LaMn2Si2C (space group No. 123), without spin polarization by PBEsol => density of states within about 0.4 eV of the Fermi level 0.728 states/eV per atom, energy relative to the ferromagnetic start 3.08 meV per Mn atom
Sr-Ca-Ni compound SrCa7Ni4 (space group No. 1), under biaxial strain of +4.5% in the (100) plane, other dimensions fixed by PBEsol => density of states within about 0.4 eV of the Fermi level 0.864 states/eV per atom, energy relative to the unstrained cell 18.80 meV/atom, mean in-plane stress, positive in tension 2.050 GPa
NbSi5C6 (space group No. 115) by SCAN => density of states within about 0.4 eV of the Fermi level 0.241 states/eV per atom
tantalum tin telluride (Ta2Sn3Te10) (space group No. 164), +3% equibiaxial strain in (0001) by LDA => density of states within about 0.4 eV of the Fermi level 0.609 states/eV per atom
niobium molybdenum rhenium selenide (Nb2MoReSe8) (space group No. 156), under biaxial strain of -3% in the (0001) plane, other dimensions fixed by GFN1-xTB (tight binding) (remark: doubtful: it relaxed to a cell whose proportions differ from the given one's by over 8%) => density of states within about 0.4 eV of the Fermi level 0.757 states/eV per atom, energy relative to the unstrained cell 12.40 meV/atom, mean in-plane stress, positive in tension -3.783 GPa
C10H6As4O4 (space group No. 69) by r2SCAN+D3(BJ) => density of states within about 0.4 eV of the Fermi level 0.054 states/eV per atom
Ru-Ni-Rh-Al compound Ru2NiRhAl2 (space group No. 99), at p = 5 GPa by PBEsol => density of states within about 0.4 eV of the Fermi level 0.859 states/eV per atom
Hf4Zr4Mo3WIr4 (space group P-43m), +3% biaxial strain in the (001) plane, other dimensions held by PBEsol => density of states within about 0.4 eV of the Fermi level 0.853 states/eV per atom, energy relative to the unstrained cell 42.73 meV/atom, mean in-plane stress, positive in tension 12.28 GPa
In2PAs (space group No. 164) by PBEsol => density of states within about 0.4 eV of the Fermi level 0.398 states/eV per atom
Ti4Ir2Co4NiPtAl4 (space group No. 121) by BEEF-vdW => density of states within about 0.4 eV of the Fermi level 0.575 states/eV per atom, spin polarisation near the Fermi level 23.49 %, largest spin moment on one atom 1.025 μB
vanadium tungsten titanium carbide (V3WTi2C6) (space group No. 164) by r2SCAN+SOC => density of states within about 0.4 eV of the Fermi level 0.431 states/eV per atom
Fe2Rh8Zn2SnPb3 (space group No. 139), uniaxially strained by +1.6% along [001], zero transverse strain by r2SCAN => density of states within about 0.4 eV of the Fermi level 0.482 states/eV per atom, spin polarisation near the Fermi level -40.59 %, largest spin moment on one atom 3.431 μB, energy relative to the unstrained cell 2.722 meV/atom, uniaxial stress, positive in tension 3.584 GPa
Ca4In4AsP3 (space group No. 6) by PBEsol => density of states within about 0.4 eV of the Fermi level 0.264 states/eV per atom
Mn-Sn compound Mn5Sn6 (space group No. 71), in the Mn5Ga6 lattice by r2SCAN => density of states within about 0.4 eV of the Fermi level 0.619 states/eV per atom, spin polarisation near the Fermi level -30.35 %, largest spin moment on one atom 2.991 μB
chromium titanium molybdenum nitride (CrTi5MoN7) (space group No. 160) by PBEsol => density of states within about 0.4 eV of the Fermi level 0.463 states/eV per atom, spin polarisation near the Fermi level 3.48 %, largest spin moment on one atom 1.955 μB
Ni2GeS4 (space group No. 227) by WC => density of states within about 0.4 eV of the Fermi level 0.656 states/eV per atom
bismuth monosulfide (space group No. 164), shear strain of +1.2% between the [1-100] and [0001] directions by r2SCAN+D3(BJ) (remark: doubtful) => density of states within about 0.4 eV of the Fermi level 0.136 states/eV per atom
Pd-Cu-Au-In compound PdCu3Au3In5 (space group No. 156) by PBEsol => density of states within about 0.4 eV of the Fermi level 0.358 states/eV per atom
Cu-Zn-Al compound Cu3ZnAl2 (space group No. 71) by PBEsol => density of states within about 0.4 eV of the Fermi level 0.190 states/eV per atom, energy relative to the Imma order 0.062 meV/atom
molybdenum zinc oxide (Mo2ZnO4) (space group No. 227), uniaxially strained by +1.5% along [110] by r2SCAN => density of states within about 0.4 eV of the Fermi level 0.497 states/eV per atom, energy relative to the unstrained cell 0.676 meV/atom, uniaxial stress, positive in tension 1.338 GPa
copper hafnium tantalum arsenide (Cu6Hf2TaAs6) (space group No. 162), +3% equibiaxial strain in (11-20) by r2SCAN => density of states within about 0.4 eV of the Fermi level 0.346 states/eV per atom, energy relative to the unstrained cell 16.51 meV/atom, mean in-plane stress, positive in tension 5.296 GPa
tantalum chromium carbide (Ta4Cr3C7) (space group No. 146), moments aligned in the same direction by AM05 => density of states within about 0.4 eV of the Fermi level 0.537 states/eV per atom, spin polarisation near the Fermi level 23.52 %, largest spin moment on one atom 1.314 μB
Ta-Nb compound TaNb (space group No. 25) by PBEsol => density of states within about 0.4 eV of the Fermi level 1.370 states/eV per atom, shear modulus (Hill average) 55.10 GPa, Young's modulus (Hill average) 151.1 GPa, highest zone-centre vibration of the computed cell 208.8 cm⁻¹, energy relative to the Fd-3m order -2.570 meV/atom, Poisson's ratio (Hill average) 0.371
SnReS3Se (space group No. 12) by r2SCAN+D3(BJ) => density of states within about 0.4 eV of the Fermi level 0.212 states/eV per atom
Fe-Pt compound FePt2 (space group No. 141) by r2SCAN (remark: not the ground state) => density of states within about 0.4 eV of the Fermi level 0.715 states/eV per atom, largest spin moment on one atom 3.407 μB
Cr-Ag compound CrAg4 (space group No. 2) by BEEF-vdW => density of states within about 0.4 eV of the Fermi level 0.404 states/eV per atom, largest spin moment on one atom 3.825 μB
Pt-Al compound Pt2Al (space group No. 51), under biaxial strain of -3% in the (100) plane, other dimensions fixed by PBEsol => density of states within about 0.4 eV of the Fermi level 0.221 states/eV per atom, energy relative to the unstrained cell 48.81 meV/atom, mean in-plane stress, positive in tension -19.58 GPa
Zr2Nb4TaMoGe4 (space group No. 107) by r2SCAN => density of states within about 0.4 eV of the Fermi level 0.533 states/eV per atom, elastic constant C11 358.3 GPa, elastic constant C12 46.49 GPa, elastic constant C13 99.04 GPa, elastic constant C33 341.5 GPa, elastic constant C44 55.79 GPa
PtCu6Al7 (space group P2/m) by PBEsol => density of states within about 0.4 eV of the Fermi level 0.262 states/eV per atom
Mg8Pt4Pd2LiZn (space group No. 10) by BEEF-vdW => density of states within about 0.4 eV of the Fermi level 0.335 states/eV per atom
MoSn3S6Se2 (space group C2/m) by MVS => density of states within about 0.4 eV of the Fermi level 0.473 states/eV per atom
strontium titanium cobalt oxide (Sr4TiCoO8) (space group No. 65), at p = 8 GPa by r2SCAN (remark: doubtful: the run may have ended in a false, metastable or unconverged electronic or spin state) => density of states within about 0.4 eV of the Fermi level 0.289 states/eV per atom, spin polarisation near the Fermi level -80.61 %, largest spin moment on one atom 0.738 μB